DFT results

Mo7Ag in C2/m, no. 12; WC; computed bandgap 0.00 eV
Mg4TiN4 in P-43m, no. 215; GGA-PBEsol; ε(0) 14.6